SOGGA11 gives MgSc<sub>2</sub>ZrO (#123) an atomic volume of 18.4 Å³ per atom.

r2SCAN gives Sn<sub>4</sub>SiGe<sub>5</sub> (#44) (-3% biaxial strain in the (010) plane) a largest Si–ligand distance in the first coordination shell of 2.469 angstrom and a lattice strain perpendicular to the (010) planes of 2.216 %.

r2SCAN predicts that Au2Ag3 (R-3m) (on the lattice of Ni2Ag3) has a wavenumber of the lowest-lying optical phonon at the Brillouin zone centre (negative if imaginary) of 49.64 1/cm.

vdW-DF3-opt1 predicts that Zr<sub>4</sub>CN<sub>3</sub> (#38) has a formation enthalpy of -1.31 eV atom⁻¹.

PBEsol gives K<sub>3</sub>P (tripotassium phosphide) (#194) (+3.6% biaxial strain in the (0001) plane) a strain-induced change in total energy of 9.677 meV/atom and an average in-plane normal stress (+ tensile, − compressive) of 1.185 GPa.

HSE06 gives TlSiO<sub>3</sub> (#162) a computed direct band gap of 1.384 eV.

SevenNet-l3i5 (machine-learned potential) predicts that Lu<sub>2</sub>VAsO<sub>8</sub> (#119) has a C<sub>44</sub> of 53.82 GPa, a Γ-point frequency of the computational cell's topmost phonon branch of 860.3 1/cm, a Poisson's ratio ν<sub>H</sub> in the Hill approximation of 0.321, a v<sub>L</sub> (polycrystal) of 5.717 km/s, a v<sub>t</sub> (polycrystal) of 2.936 km/s and a Debye characteristic temperature from elastic data of 416.7 K.

r2SCAN0 predicts that orthorhombic LaInO3 (Pnma) (-2.25% uniaxial strain along [100]) has a computed energy gap of 5.66 eV.

SOGGA11 predicts that YZrCu<sub>2</sub>In<sub>2</sub> (#187) has a formation enthalpy of -0.37 eV atom⁻¹.

r2SCAN-L gives SnPtO<sub>4</sub> (#10) a m<sub>e</sub>* of 1.42 mₑ.

GAM gives YNi<sub>4</sub>In (#216) an atomic volume of 15.0 Å³ per atom.

PBEsol predicts that MgCd<sub>5</sub>S<sub>4</sub>Se<sub>2</sub> (#8) has a computed direct band gap of 1.126 eV.

r2SCAN+D3(BJ) predicts that GeSbSe<sub>3</sub> (#148) has an atomic volume of 26.8 Å³ per atom.

rev-vdW-DF2 gives ScZrIn (P63/mmc) a computed energy gap of 0.00 eV.

HSE06 gives Cu<sub>2</sub>InAlSe<sub>4</sub> (#82) (+1.5% biaxial strain in the (001) plane, other dimensions held) a computed direct band gap of 1.404 eV, a strain-induced change in total energy of 4.205 meV/atom and an average in-plane normal stress (+ tensile, − compressive) of 1.841 GPa.

When PbO2 (β, P42/mnm) is measured, the optical gap is 1.7 eV. TM gives PbO<sub>2</sub> (plumbic oxide) (#87) a computed energy gap of 0.58 eV.

LDA gives Zr<sub>4</sub>PtCu (#97) a density of electronic states g(E) within roughly 0.2 eV on either side of the Fermi level of 1.005 states/eV per atom.

BLYP gives VCo (Pm-3m) a formation enthalpy of -0.09 eV atom⁻¹.

In experiments on unstrained TiS2 (P-3m1), the density is 3.22 g/cm³ (293 K). r2SCAN gives cubic titanium disulphide (-2.25% biaxial strain in the (110) plane) a crystal density of 3.251 g cm⁻³, a mean nearest-neighbour (NN) spacing of 2.409 angstrom, a shortest Ti nearest-neighbour distance of 2.405 angstrom, a largest Ti–ligand distance in the first coordination shell of 2.428 angstrom and a lattice strain perpendicular to the (110) planes of 1.377 %.

PET-OMat-S (machine-learned potential) gives CoPt<sub>3</sub> (#139) a C<sub>44</sub> of 93.39 GPa, a Poisson's ratio ν<sub>H</sub> in the Hill approximation of 0.344, a v<sub>L</sub> (polycrystal) of 4.130 km/s, a v<sub>t</sub> (polycrystal) of 2.013 km/s and a Debye characteristic temperature from elastic data of 275.2 K.

r2SCAN predicts that LaAuSe<sub>2</sub> (#12) (-2% biaxial strain in the (001) plane) has a largest Se–ligand distance in the first coordination shell of 2.418 angstrom and a lattice strain perpendicular to the (001) planes of 1.996 %.

LDA predicts that Na<sub>3</sub>SH (#221) (remark: without LO-TO splitting) has a highest Γ-point phonon frequency of 975 1/cm.

SevenNet-l3i5 (machine-learned potential) predicts that BaTa<sub>2</sub>O<sub>6</sub> (barium metatantalate) (#162) (+3% biaxial strain in the (11-20) plane) has a strain-induced change in total energy of 11.76 meV/atom and an average in-plane normal stress (+ tensile, − compressive) of 3.783 GPa.

r2SCAN gives V<sub>4</sub>Mn<sub>5</sub>Os (#65) (remark: doubtful) an average distance between Os and its 8 nearest neighbours of 2.628 angstrom.

PBEsol gives LaIr<sub>3</sub>Rh<sub>2</sub> (#191) a density of electronic states g(E) within roughly 0.2 eV on either side of the Fermi level of 1.210 states/eV per atom, a G<sub>VRH</sub> of 96.87 GPa, a Hill-averaged Young's modulus of 254.8 GPa, a C<sub>11</sub> of 336.5 GPa, a C<sub>12</sub> of 172.5 GPa and a C<sub>13</sub> of 153.8 GPa.

r2SCAN gives InAlPAs (#25) (+1.5% uniaxial strain along [001]) a wavenumber of the lowest-lying optical phonon at the Brillouin zone centre (negative if imaginary) of 50.26 1/cm.

When unstrained LuPd2Sn (BiF3 type, Fm-3m) is measured, the band gap is 0 eV (a metal, no gap). HSE06 predicts that Heusler LuPd<sub>2</sub>Sn (on the lattice of ScPd2Sn) has a computed energy gap of 0.00 eV.

SevenNet-0 (machine-learned potential) predicts that CdZn<sub>2</sub>In<sub>2</sub>O<sub>6</sub> (#160) (+3% biaxial strain in the (11-20) plane, other dimensions held) has a wavenumber of the lowest-lying optical phonon at the Brillouin zone centre (negative if imaginary) of 44.54 1/cm.

r2SCAN gives Au2AgAl (P4/mmm) (on the lattice of Au2AgZn) a phonon-induced electrical resistivity parallel to the basal plane at 300 K of 5.981 uOhm cm, a phonon-induced electrical resistivity in the c direction at 300 K of 7.008 uOhm cm, an electron-phonon coupling constant λ of 0.332 and an electron mean free path (EMFP) at 300 K of 17.13 nm.

HISS gives Co<sub>2</sub>HfSi<sub>2</sub> (#139) (+2% biaxial strain in the (110) plane, other dimensions held) a density of electronic states g(E) within roughly 0.2 eV on either side of the Fermi level of 0.267 states/eV per atom, a strain-induced change in total energy of 16.88 meV/atom and an average in-plane normal stress (+ tensile, − compressive) of 10.09 GPa.

Measurements on InP (zincblende, F-43m) find a band gap of 1.29 eV (300 K). HSE06 gives InP (indium monophosphide) (#187) a computed energy gap of 0.00 eV.

PBEsol predicts that Co2NiSi3P6 (C2) (-1.2% biaxial strain in the (010) plane) (remark: without LO-TO splitting) has a highest Γ-point phonon frequency of 524 1/cm.